| crystal | case | functional | remark | result |
|---|---|---|---|---|
| reaction Ru(Me-amd)2(CO)2* → Ru(CH3NC(CH3)NCH2)(Me-amd)(CO)2* + H* on Al-terminated RuAl(100) | Me-amd: N,N'-dimethylacetamidinate | r2SCAN+rVV10//rev-vdW-DF2 | this method puts whole depositions too far uphill | reaction energy (each species adsorbed separately) -1.74 eV |
| amorphous HfO2 on monolayer MoS2 | O atom (bonded to 3 Hf at 1.98 to 2.23 Å; 1.4 Å from the defect's centre; 4.5 Å into the amorphous HfO2 from the interface) at interstitial H (charge +1; 3.7 Å into the amorphous HfO2 from the interface) in a stack | r2SCAN ΔSCF on HSE06+D3(BJ) geometries | atoms' shifts narrowly missed their lab check; one small model of the interface | core-level O 1s binding-energy shift (relative to the same atom without the defect) 0.57 eV |
| Cu(111) (clean surface) | reaction SiPh(OMe)3 → C9H13O3Si* + H* (by C-H scission; SiPh(OMe)3 = trimethoxy(phenyl)silane), lateral cell area 1.48 nm², under 10 Pa of gas | transition-state theory on r2SCAN+rVV10 | this method missed its lab check on sticking probabilities; assumes that the H is carried off | log10 of the net rate per site in s⁻¹, ignoring competing reactions (150 °C) -4.2; log10 of the net rate per site in s⁻¹, ignoring competing reactions (250 °C) -1.7; log10 of the net rate per site in s⁻¹, ignoring competing reactions (350 °C) -1.7; log10 of the net rate per site in s⁻¹, ignoring competing reactions (450 °C) -1.8 |
| Si(100)-(2×1) with two H per dimer, one on each dimer atom | reaction Si-H* + HfCl4 → Si-Cl* + HfHCl3, lateral cell area 1.18 nm², under 10 Pa of gas | transition-state theory on rev-vdW-DF2//r2SCAN+rVV10 | this method missed its lab check on sticking probabilities | log10 of the net rate per site in s⁻¹, ignoring competing reactions (150 °C) -9.4; log10 of the net rate per site in s⁻¹, ignoring competing reactions (250 °C) -7.6; log10 of the net rate per site in s⁻¹, ignoring competing reactions (350 °C) -6.5; log10 of the net rate per site in s⁻¹, ignoring competing reactions (450 °C) -5.6 |